DFT results

Calculations on hexagonal Ir3Ti2Zr3 (No. 193) with PBEsol yield a density of 11.29 g/cm³ and a states at Fermi level of 0.85 per eV per atom. With Boltzmann equation in r2SCAN, we obtain for monoclinic ScP3O9 (No. 9) a share of the lattice thermal conductivity that is tunnelling between modes at 300 K by the Boltzmann equation in r2SCAN of 34.79 %, a ratio of the lattice thermal conductivity in r2SCAN at 300 K in the best direction to that in the worst of 1.3, a lattice thermal conductivity in r2SCAN at 300 K in the worst direction of 1.41 W/(m K), a mean width of the phonons, as a share of their frequency, in r2SCAN at 300 K of 3.6 % and a mean lattice thermal conductivity at 300 K by the Boltzmann equation in r2SCAN of 1.59 W/(m K). With HSE06, we obtain for NO2F (Cmcm) a theoretical least direct gap of 6.71 eV. With r2SCAN, we obtain for tetragonal GaMn4S5 (No. 87) a net moment of 0.00 μB per atom. Calculations on orthorhombic SnHgRa2 (No. 38) with r2SCAN yield a theoretical band gap of 0.00 eV. With HSE06, we obtain for orthorhombic LiLu2O5B (No. 55) a theoretical band gap of 5.54 eV. With perturbation theory (r2SCAN), we obtain for LiCuAs2 (Pna21) (temperature: 900, bands: hse06, carriers: electrons, doping: 19) an electronic permittivity, as AMSET was given it of 15.7. Calculations on KNa2AlF6 (R3) with TASK yield a theoretical band gap of 10.96 eV. With r2SCAN, we obtain for trigonal ReVFeSr3O9 (No. 164) a width of the clear window above the lowest plasmon of 0.45 eV, a width of the hyperbolic range of photon energy of 0.08 eV, a chroma C* of 12, a lightness L* of 39, a redness a* of -8 and a yellowness b* of -9. Calculations on orthorhombic SnZrO4 (No. 65) with r2SCAN, at 300 K with vibrations yield a volume at 300 K with vibrations by r2SCAN of 12.60 Å³ per atom. Measurements on CuCl2 (C2/m) find a density of 3386 kg/m³ (298 K) and a cohesive energy of 2.85 eV per atom (heats of formation). Calculations on orthorhombic CuCl2 (No. 61) with r2SCAN yield a density of 3.33 g/cm³, an energy above competing phases of 32 meV/atom and a cohesive energy of 2.89 eV/atom. Calculations on tetragonal Pd2Li2H3 (No. 123) with r2SCAN yield a shear modulus of 43 GPa and a Young's modulus of 111 GPa. Calculations on the tetragonal Ni2MnSc(100) surface (No. 123) with r2SCAN yield a surface energy of 1.59 J/m². Calculations on hexagonal Al3NiMg2 (No. 194) with PBEsol yield a bulk modulus of 86 GPa. When Y4Al2O9 (phase not stated) is measured, the refractive index is 1.76 (sputtered film, visible range). Calculations on Y4Al2O9 (P21/c) with r2SCAN0, of the electrons alone, at long wavelengths yield a birefringence of 0.027 and a refractive index of 1.779. With r2SCAN+rVV10, we obtain for Ag2Cu4Ta2TeSe7 (Pm) an energy of formation of -0.49 eV per atom.